First-principles data

| formula | space group | method | result | experiment |
|---|---|---|---|---|
| half-Heusler ZrIrSb | - | DFT-r2SCAN | density 10.61 g/cm³; energy above the convex hull of competing phases -350 meV/atom; cohesion energy 6.23 eV per atom | - |
| Ag2HgSnTe4 | I-4 | DFT-r2SCAN | density 6.38 g/cm³; energy above the convex hull of competing phases -13 meV/atom; cohesion energy 2.50 eV per atom | - |
| Y3VO6 | Cmc2_1 | r²SCAN+U | density 5.13 g/cm³; energy above the convex hull of competing phases 70 meV/atom | - |
| Rb2O2 | Immm | r²SCAN+rVV10 | density 3.90 g/cm³; energy above the convex hull of competing phases -95 meV/atom; cohesion energy 3.00 eV per atom | density = 3.65 g/cm³ (273 K) |
| La6In11NbO28 | C2 | DFT-r2SCAN | density 6.32 g/cm³; energy above the convex hull of competing phases 122 meV/atom; cohesion energy 5.41 eV per atom | - |
| Ni6Zn2C | Fm-3m | DFT-r2SCAN | density 8.72 g/cm³; energy above the convex hull of competing phases -55 meV/atom; cohesion energy 4.42 eV per atom; electronic density of states at the Fermi level N(E_F) 0.12 per eV per atom | - |
| Y5Co19P12 | P-62m | DFT-r2SCAN | density 7.15 g/cm³; energy above the convex hull of competing phases 1 meV/atom; cohesion energy 5.03 eV per atom; electronic density of states at the Fermi level N(E_F) 0.32 per eV per atom | - |
| MgBeSe2 | I-42d | DFT-r2SCAN | density 3.72 g/cm³; energy above the convex hull of competing phases 44 meV/atom; cohesion energy 3.80 eV per atom | - |
| MgCd3S4 | P-43m | r²SCAN+rVV10 | density 4.18 g/cm³; energy above the convex hull of competing phases 17 meV/atom; cohesion energy 3.25 eV per atom | - |
| AgPd3S4 | Pm-3n | r²SCAN+rVV10 | density 6.49 g/cm³; energy above the convex hull of competing phases 115 meV/atom; cohesion energy 3.85 eV per atom; electronic density of states at the Fermi level N(E_F) 0.55 per eV per atom | - |
| Bi2Fe4O9 | Pbam | r²SCAN+U | density 6.35 g/cm³; energy above the convex hull of competing phases 0 meV/atom | density = 6.51 g/cm³ (orthorhombic, ceramic) |
| ilmenite NaBiO3 | R-3 | DFT-r2SCAN | density 6.49 g/cm³; energy above the convex hull of competing phases -20 meV/atom; cohesion energy 3.65 eV per atom | density = 6.5 g/cm³ (given as relative density) |